DFT results

With DFT-PBEsol, we obtain for orthorhombic BeSiN2 (Pna21) (temperature: 300) a c-axis lattice thermal conductivity at 300 K (BTE, PBEsol) of 159.87 W/(m K). With DFT (r2SCAN), we obtain for cubic Rh4Be3Al (No. 229) a crystallographic density D_x of 8.55 g/cm³, a decomposition energy (negative if stable) of 27 meV/atom, an E_coh per atom of 5.35 eV per atom and a density of states at the Fermi level of 0.32 per eV per atom. Calculations on orthorhombic ZnAl2GeN4 (No. 31) with DFT (r2SCAN) yield a shear modulus μ of 117 GPa and a tensile modulus of 294 GPa. Calculations on tetragonal CuAl4 (No. 129) with r²SCAN, from the optical spectrum yield a ħω_p (Drude) of 6.40 eV. Calculations on the trigonal LiTi2CO2 (01-12) surface (No. 164) with DFT (r2SCAN) yield a work function Φ of 3.12 eV. With Boltzmann equation in r²SCAN+U, we obtain for monoclinic GdMo5O8 (No. 14) a wave-like tunneling fraction of the lattice thermal conductivity at 300 K from the Boltzmann transport equation with r2SCAN+U of 12.18 % and a mean fractional linewidth ⟨Γ/ω⟩ at T = 300 K from the r2SCAN+U phonon Boltzmann equation of 1.23 %. Calculations on tetragonal K4ZnMnV4O14 (No. 81) (temperature: 300) with Boltzmann equation in the hybrid HSE06 yield a mean relative phonon linewidth at 300 K (BTE, HSE06) of 7.58 % and a relative coherence contribution to the lattice thermal conductivity at 300 K (BTE, HSE06) of 51.06 %. Calculations on trigonal KAgFe2O4 (No. 164) (temperature: 300) with Boltzmann equation in PET-OMat, on a structure that the potential relaxed and DFT didn't yield an off-diagonal share of the lattice thermal conductivity at 300 K in an MLIP-based BTE calculation of 3.23 %, a four-phonon scattering fraction for heat-carrying phonons at 300 K (BTE, MLIP) of 6.3 %, a MLIP-BTE mean free path Λ_50 at 50% thermal conductivity accumulation at 300 K of 27.3 nm, an aa component of the lattice thermal conductivity tensor at 300 K (phonon Boltzmann equation, ML interatomic potential) of 11.30 W/(m K), a lattice thermal conductivity κ_b at 300 K from BTE calculations with an ML potential of 11.30 W/(m K) and a c-axis κ_lat at 300 K from Boltzmann transport with a machine-learned force field of 5.65 W/(m K).